Calculated properties

| Crystal | Case | Theory | Largest eigenvalue of the on-site force-constant matrix (all other atoms held fixed) [eV/Å²] | Second-largest eigenvalue of the single-atom Hessian (all other atoms frozen) [eV/Å²] | Minimum principal value of the onsite force-constant tensor Φ$_{ii}$ (all other atoms clamped) [eV/Å²] |
|---|---|---|---|---|---|
| 4H-SiC | complex of a carbon-on-silicon antisite and oxygen on the carbon site, 4H polytype, charge 0, Cs symmetry, atom: the defect's C, with 3 C as neighbours | DFT-r2SCAN | 25.3 | 24.9 | 7.16 |